crystal & symmetry & case & functional & remark & result \\
\hline
C_O with added H near the a-Al2O3/a-InGaZnO4 interface & - & a-InGaZnO4 side of interface 2, d = 0.1 Å & HISS & one site in one model; a metastable level in HSE06; the passivant doesn't stay bonded at the defect; an unsure charge correction; its depth differs with its charge; the same calculation in HSE06 missed its lab check & Et − Ev (+2/+1), a-InGaZnO4 2.29 eV \\
Pd(111) surface carrying 15.3 adsorbed fluorine atoms per nm², with no termination before adsorption & - & surface area of 0.79 nm² per cell & rev-vdW-DF2//r²SCAN+rVV10 & a rebuilt layer, which a real surface needn't reach; its electronic state is in doubt; r2SCAN+rVV10 missed its lab check on level shifts; r2SCAN+rVV10's magnetism here may be an artefact & work function 6.67 eV; work function change relative to the unmodified surface 1.17 eV \\
amorphous In-Ga oxide (In:Ga = 2:1) & - & O atom (bonded to 3 In and 1 Ga; 3.07 Å from the defect) at an O vacancy (charge 0; the missing O was bonded to 2 In and 1 Ga; nearest metals Ga at 1.6 Å, In at 1.9 Å, In at 2.6 Å, Ga at 3.1 Å and In at 3.6 Å) & r²SCAN & such values missed their lab check; a learned potential made the glass & ¹⁷O quadrupole coupling C_Q (eQV_zz/h) 4.37 MHz; quadrupolar asymmetry parameter ηQ 0.77 \\
first transition state in the aqueous oxidation of the Ge-Si bond of GeH2(OH)-SiH3 (a cluster model of SiGe) by peracetic acid with HF & - & 3 further explicit waters, etchant at 1 mol/L, its parts already together, multistep oxidation; at this point: Si-O forms & ωB97M-V/SMD//B3LYP-D4 & - & WBI of the Ge–Si bond to the leaving group 0.95; IAO charge on the central Ge atom 0.63 e; intrinsic atomic orbital (IAO) charge of the departing silicon 0.50 e \\
In migration in bulk Rh & - & - & PBEsol & the same calculation in r2SCAN missed its lab check & energy difference between substitutional In and the most stable state of In there 0.00 eV; energy of the In_Rh–v_Rh pair above the most favourable In configuration there 1.75 eV \\
gaseous SrF2 & - & name: strontium difluoride & binary-encounter-Bethe (BEB) theory on G0W0 levels//ωB97X-D3(BJ) & not checked against measurements & Maxwellian electron-impact ionization rate coefficient at Te = 2 eV 1e-16 m³/s; Maxwellian electron-impact ionization rate coefficient at Te = 3 eV 1e-15 m³/s; Maxwellian electron-impact ionization rate coefficient at Te = 5 eV 7.3e-15 m³/s; Maxwellian electron-impact ionization rate coefficient at Te = 10 eV 3.9e-14 m³/s \\
titanium substituted for silicon at the Σ11 (113)[1-10] symmetrical tilt grain boundary in fluorite-structured NiSi2 & - & ground-state solute position, one solute per 0.72 nm² of boundary & r²SCAN & - & distance from the Ti solute to the nearest Si atom 2.44 Å; distance from the Ti solute to the nearest Ni atom 2.49 Å; q_Bader of the Ti solute 1.43 e; atomic volume of the Ti solute (Voronoi) 15.2 Å³ \\
Ta5N6 & P63/mcm & interstitial O, most stable site, O taken from H2O with release of H2 & RPBE on rescaled r²SCAN geometries & not checked against measurements; the real crystal is probably full of vacancies, unlike this ideal one & solution energy without ZPE correction 3.51 eV; solution energy E_sol with r²SCAN ZPE 3.33 eV \\
S on the Ru site at the coincidence interface between RuAl(110) and O-terminated α-quartz SiO2(0001) & - & solute on an Ru site 2.5 Å from the interface, one per 1.26 nm², 10:6 cell match, 0° rotation, SiO2 strain 1.1% and -1% & r²SCAN & not checked against measurements; an idealized interface, with no sites tried inside the SiO2; the partner has distorted; may not be fully relaxed; the host has moments that may be an artifact; the interface was relaxed in a higher electronic state & segregation energy from substitutional solution in the RuAl bulk (negative when the solute is bound) -2.73 eV \\
the gas-phase ion-pair formation e⁻ + BMe2(CH2Ph) → BMe(CH2Ph)⁺ (rearranged) + CH3⁻ + e⁻ & - & - & PBE0-D3(BJ)//ωB97X-D3(BJ) & not checked against measurements & thermochemical reaction threshold ΔE(0 K) 10.02 eV \\
diamond (C) & - & complex formed by a C interstitial and a substitutional Sn atom, charge -2, Cs symmetry, atom: the defect's C, with 3 C and 1 Sn as neighbours & r²SCAN & the defect has a further local mode, which wasn't calculated & largest wavenumber from the one-atom partial Hessian (rest of the lattice frozen) 1533 cm⁻¹; Einstein wavenumber along the intermediate principal axis (all other atoms fixed) 1351 cm⁻¹; lowest vibrational wavenumber from the single-atom partial Hessian (all other atoms frozen) 430 cm⁻¹ \\
non-crystalline In–Ga–Zn oxide with [In]:[Ga]:[Zn] = 2:1:2 & - & O atom (bonded to 2 In and 2 Ga; 3.39 Å from the defect) at an O vacancy with one H 3.5 Å away (charge -1; as H on metal; the missing O was bonded to 2 In and 1 Zn; the metals nearest to the vacant site are In at 1.6 Å, Zn at 1.7 Å, Zn at 1.8 Å, In at 3.6 Å and Zn at 4.0 Å) & r²SCAN & not checked against measurements; a learned potential made the glass; metals trap two of the electrons, and in HSE06 such forms are almost never as stable as charge +1; without the cell's charged background, about 0.2 eV higher per unit of positive charge; with the core hole its sign may differ & initial-state O 1s core-level shift (CLS) from the mean O binding energy in the defect-free film 0.15 eV; O 1s binding energy shift in the initial-state approximation, relative to the same atom without the defect -0.18 eV \\
rock-salt ZrN & Fm-3m & diffusion of the Ni_{Zr}-V_{Zr} complex, path: the lowest for long-range travel & r²SCAN & not checked against measurements & E_mig 2.63 eV \\
Al(C2H5)(CH3O)* → Al(C2H5)* + CH3O* on D0₂₃ ZrAl3(110) (Al-terminated) & - & - & optB88-vdW//rev-vdW-DF2 & this method puts whole depositions too far uphill & ΔEr (each adsorbed species calculated separately) 0.18 eV \\
a 6-atom Rh cluster on bare monoclinic WO3(001) & - & unreacted with the surface & rev-vdW-DF2 & the same calculation in r2SCAN+rVV10 missed its lab check; may include a change of the surface itself; the program warned about an electronic state; the flat form isn't level & total energy difference, heaped or upright configuration minus flat-lying configuration -2.09 eV \\
Ru2Al3 & I4/mmm & solute Pt atoms, chemical potentials bounded by the elemental phases or spontaneous vacancy formation, competing compounds not considered & r²SCAN & this method missed its lab check; this route is in doubt & Q (V_Ru mechanism, equilibrium, Ru-rich, from the most stable site) 5.85 eV; Q (V_Al mechanism, equilibrium, Ru-rich, from the most stable site) 3.98 eV; Q (V_Ru mechanism, equilibrium, Al-rich, from the most stable site) 3.94 eV; Q (V_Al mechanism, equilibrium, Al-rich, from the most stable site) 8.45 eV \\
bare rutile TiO2(110) & - & ordered monolayer of C6H6O (R-OH → RO* + H*, R = phenyl, H* on a surface anion), 3.49 molecules per nm², 2 per cell & rev-vdW-DF2 & this kind of calculation missed its lab check; sensitive to the slab's thickness; such tilts were far too large & tail tilt ⟨θ⟩ from the surface normal 32 deg \\
rutile SnO2 & P42/mnm & S at the O position, charge +1, spin 1/2, about C2v symmetry, nucleus: S with 3 Sn at 2.36 to 2.40 Å, part of the defect and with the most spin & DD-PBE0 on HSE06 geometries & this charge is never the stable one; the isotropic part lacks core polarization & ³³S hfcc a_iso 29.3 MHz; anisotropic ³³S hyperfine parameter b (A∥ = a + 2b) 78.8 MHz \\
polar orthorhombic (Pca21) ZrO2 with Ba on 6.25% of the cation sites and compensating vacancies on 3.12% of the O sites & - & (111) film at 0% biaxial strain, one quasi-random Zr30Ba2O62 cell, uniform polarization reversal with oxygen crossing the cation planes, through Pbcm & r²SCAN & the same calculation in r2SCAN+rVV10 missed its lab check; real films switch at far lower fields & homogeneous-switching coercive field from the path's steepest slope, forward 16.5 MV/cm; Ec (intrinsic, max. path slope, backward) 14.6 MV/cm \\
bare monoclinic HfO2(-111) & - & O atom (in C4H9O; bonded to C, and to Hf of the surface) of reacted tBuOH (split into C4H9O (on Hf) and H (on O)), coverage 0.76 per nm² & PBEsol ΔSCF on r²SCAN+rVV10 geometries & not checked against measurements; other products may be lower & core-level O 1s binding-energy shift (relative to O bonded to H and C in gaseous tBuOH) -2.59 eV \\
gas-phase protolysis SiH3N(CH3)2 + CH3CH(CH3)OH → SiH2(N(CH3)2)(OCH(CH3)2) + H2 & - & - & PW6B95-D3(BJ)//ωB97X-D3(BJ) & the same calculation in ωB97M-V missed its lab check on activation energies & activation enthalpy ΔH‡ at 298 K for the singlet pathway from isolated reactants 106.4 kJ/mol \\
H_i in a-In-Ga-Zn-O (In:Ga:Zn = 3:2:1) & - & sample #5, 174 atoms & HSE06 (relaxed in HSE06) + transition-state theory with r²SCAN prefactors & a learned potential made the glass; the activation energy is too high, to judge by measurements & log10 D (cm²/s) at 100 °C, q = +1 -14.2; log10 D (cm²/s) at 200 °C, q = +1 -11.7 \\
InF3 (01-12) surface & - & ligand transfer F* + HI → I* + HF, which hands I to a top In atom (originally bonded to 6 F), surface area of 1.17 nm² per cell & r²SCAN+rVV10 & - & zero-point vibrational energy correction to the barrier from the adsorbed state -0.03 eV; ZPE correction to ETS (referenced to separated reactants) 0.01 eV; ZPE contribution to the adsorption energy of the unreacted adsorbed state 0.04 eV; zero-point contribution to the reaction energy with reactants and products both at infinite separation 0.06 eV \\
reaction SiH3CH3* → CH3* + SiH3* on Si-terminated TaSi2(10-12) whose surface already holds 7.9 CH3O per nm² & - & in-plane cell area 1.53 nm² & optB88-vdW//rev-vdW-DF2 & the same calculation in rev-vdW-DF2 missed its lab check on clean surfaces' barriers; the surface itself rearranges; the layer rearranges into a lower form than its reference; an adsorbed state may be short-lived; it may split as it lands; the layer has a lower arrangement that the search missed; the barrier may be too high, as the path starts above the reactants' lowest state; counts from the reactant's rearranged layer; the top may be too high, as its layer is in a higher form than the reactant's; the search may have missed a lower arrangement of the layer; may include a further rebuilding of the surface & activation energy (Ea) relative to the adsorbed reactant state 3.75 eV \\